Cs3AgTe [P63/m] by GGA-PBEsol (remark: doubtful) -> density of states within about 0.2 eV of the Fermi energy 0.345 states/eV per atom
MgSnS2 [No. 156] by PBEsol+SOC -> electron effective mass m* 0.36 m_0
SrPt3Si2 [P6/mmm], on the lattice of SrPt3Ga2 by r²SCAN (remark: without LO-TO splitting) -> top zone-centre optical mode 289 cm⁻¹
CaNiN [No. 131] by HSE06 -> enthalpy of formation -0.58 eV atom⁻¹
BeHgZnS3 [Imm2], +1.5% biaxial strain in the (100) plane, other dimensions held by GGA-PBEsol (remark: without LO-TO splitting) -> top zone-centre optical mode 524 cm⁻¹
LuAlNb2O8 [No. 8] by r2SCAN+D3(BJ)-ATM -> calculated min. direct gap 3.763 eV
Y5ScN6 [No. 12] by GGA-PBEsol -> polycrystalline shear modulus in the Voigt-Reuss-Hill approximation 131.3 GPa, VRH Young's modulus 315.3 GPa, Hill-averaged Poisson ratio 0.201, longitudinal acoustic velocity (polycrystalline average) 7.811 km/s, aggregate shear-wave velocity VS 4.778 km/s, Debye temperature from elastic wave velocities 654.8 K
BiSb3STe5 [No. 6], [001] axis strained uniaxially by +1.2% by r2SCAN+D3(BJ) -> elastic strain energy 0.366 meV atom⁻¹, uniaxial stress σ (positive in tension) 0.308 GPa
RbMgZnBO3Br2 [No. 146], at the lattice parameters of KMgZnBO3Br2 by r²SCAN -> calculated min. direct gap 4.928 eV
SnZn3Se2STe [No. 8] by PET-MAD-S 1.6 (machine-learned potential) -> polycrystalline shear modulus in the Voigt-Reuss-Hill approximation 13.77 GPa, VRH Young's modulus 37.51 GPa, Hill-averaged Poisson ratio 0.362, longitudinal acoustic velocity (polycrystalline average) 3.510 km/s, aggregate shear-wave velocity VS 1.633 km/s, Debye temperature from elastic wave velocities 186.2 K
NaAlHfPbO6 [R3] by r²SCAN -> mean atomic volume 11.8 Å³/atom
VPt [No. 11], at the lattice parameters of VNi by GGA-PBEsol (remark: without LO-TO splitting) -> top zone-centre optical mode 380 cm⁻¹
InVO4 [No. 63], biaxial ε∥ = -1.5%, (100) plane by PET-MAD-S 1.6+D3(BJ) (machine-learned potential) -> elastic strain energy 2.387 meV atom⁻¹, average in-plane stress (tensile positive) -1.877 GPa
Zr2TiCu [P4/mmm], +3% biaxial strain in the (100) plane by AM05 -> calculated energy band gap 0.00 eV
LiHgBr3 [No. 12], biaxial ε∥ = -0.5%, (001) plane by sX-LDA -> calculated min. direct gap 2.731 eV
LiIBr2 [No. 194], [1-100] axis strained uniaxially by -2% by MACE-MPA-0 (machine-learned potential) -> mean atomic volume 30.7 Å³/atom
Ra2SrHf2O7 [No. 139] by HSE06 -> calculated energy band gap 5.16 eV
Mn2OSe [No. 156], external pressure of 1 GPa by r²SCAN -> net spin moment 2.49 μB/atom
Ni2Te [No. 63] by r2SCAN+rVV10 -> mean atomic volume 17.3 Å³/atom
CuSnBi [F-43m] by GAM -> compression modulus 46 GPa
ScInSb2Te6 [No. 44] by SG4 (remark: doubtful) -> density of states within about 0.2 eV of the Fermi energy 0.401 states/eV per atom
ZnSe [No. 156], at the lattice parameters of ZnS by HSE06 -> softest optical mode frequency at q = 0 (negative if unstable) 19.10 cm⁻¹
LaYAgAl [No. 99] by GGA-PBEsol -> enthalpy of formation -0.35 eV atom⁻¹
Zr3Pt6Fe2Co [No. 12] by BEEF-vdW -> density of states within about 0.4 eV of the Fermi energy 0.613 states/eV per atom, degree of spin polarisation around EF -80.61 %, maximum atom-resolved spin moment 2.302 μB
La2AsS [No. 123] by r²SCAN -> elastic stiffness constant C13 24.25 GPa, elastic stiffness constant C33 183.4 GPa, elastic stiffness constant C44 30.73 GPa, Hill-averaged Poisson ratio 0.254, longitudinal acoustic velocity (polycrystalline average) 4.863 km/s, aggregate shear-wave velocity VS 2.793 km/s
stannite Cu2HgSiTe4, biaxial ε∥ = +3%, (110) plane by HSE06 -> calculated min. direct gap 0.616 eV, elastic strain energy 14.68 meV atom⁻¹, average in-plane stress (tensile positive) 2.669 GPa
Hg2ZnSeTe2 [No. 44] by PET-OMAD-S (machine-learned potential) -> compression modulus 47 GPa
Zn3Pb2SiP6 [No. 5] by PBEsol+D3(BJ) (remark: doubtful: it includes the strain energy of another functional's geometry) -> enthalpy of formation -0.02 eV atom⁻¹
IrPtSi [No. 216] by HSE06 -> enthalpy of formation -0.84 eV atom⁻¹
rhombohedral Al4C3, biaxial ε∥ = -1.5%, (11-20) plane by r²SCAN -> c 24.55 Å, density 3.056 g/cm³, mean nearest-neighbour distance 1.940 Å, min. C–1NN distance 1.892 Å, maximum first-shell bond length around carbon 2.166 Å, ε⊥ (normal to the (11-20) plane) 0.789 % [measured: unstrained Al4C3 (D71, R-3m): a = 3.33, c = 24.94 Å, density = 2.95 g/cm³]
YSc2InN4 [I-4m2] by EV93 -> calculated min. direct gap 0.988 eV
SnPbGe4 [No. 44] by r²SCAN -> maximum first-shell bond length around tin 2.854 Å